Formula; Symmetry; Case; Theory; Result
Ba2K3Sb3; I-42m, No. 121; temperature: 300; Boltzmann equation in PET-MAD, on a structure that the potential relaxed and DFT didn't; "MLIP-BTE ⟨κ_lat⟩ at room temperature 0.48 W m⁻¹ K⁻¹; largest eigenvalue of the κ_l tensor at room temperature (MLIP + BTE) 0.56 W m⁻¹ K⁻¹; lowest directional lattice thermal conductivity at room temperature from the Boltzmann transport equation with a machine-learning interatomic potential 0.32 W m⁻¹ K⁻¹; highest-to-lowest directional ratio of lattice thermal conductivity κ_l at room temperature obtained by solving the BTE with a machine learning potential (MLP) 1.71; mean phonon thermal conductivity κ_ph at room temperature for isotopically pure material (Boltzmann transport, machine-learned force field) 0.48 W m⁻¹ K⁻¹; average phonon linewidth as a percentage of frequency at room temperature from a BTE calculation with a machine learning potential (MLP) 4.5 %"
LiLaTi2O6; C2/m; -; DFT-r2SCAN; "highest zone-centre vibrational wavenumber excluding the longitudinal-optical (LO) shift 680 cm^-1; Raman shift of the strongest line from 120 to 400 cm⁻¹ 398 cm^-1; absolute Raman efficiency of the dominant line in the 120–400 cm⁻¹ window 155.4 10⁻⁹ per cm and steradian; combined scattering efficiency of all Raman peaks from 120 to 400 cm⁻¹ (longitudinal optical phonons omitted) 246.8 10⁻⁹ per cm and steradian; integrated intensity of the strongest Raman peak between 120 and 400 cm⁻¹ relative to the whole spectrum 12 %"
BaCd; Pm-3m; -; anisotropic Eliashberg theory in r2SCAN; anisotropic Migdal–Eliashberg critical temperature T_c calculated with r²SCAN 0.3 K
TiCaRb2O4; I-4, No. 82; -; DFT-r2SCAN; formation energy -2.7 eV per atom